ZnInGaO$_{4}$ in R3m, rhombohedral, Pb atom occupying a Zn lattice site, ordered approximant, 1e20 defects/cc, each with charge +2, excl. free-carrier scattering, directional avg. / r2SCAN + T-matrix and Boltzmann transport (remark: this method missed its lab check on dopants that give free carriers; the defect's scattering is probably a little low; the real, disordered material conducts heat much less well) / κ$_{L}$ (300 K, defect IFC perturbation only) 21.0 W/m-K
4H-SiC in P63mc, Ta on C's site, 4H polytype, quasi-cubic (k) C site, charge +2, 1 unpaired electron, Ta relaxed off the site, no free-carrier scattering, averaged over directions / PBEsol (partly with r2SCAN force constants) + T-matrix and Boltzmann transport (remark: the same calculation in r2SCAN missed its lab check on dopants that give free carriers; the defect's scattering is probably a little low; leaves out scattering by the defect's spin or reorientation; rough, as it's largely extrapolated to long waves; from a small supercell, whose images affect the defect strongly) / κ$_{ph}$ (T = 300 K, n$_{def}$ = 1 × 10²¹ cm⁻³) 24.8 W/m-K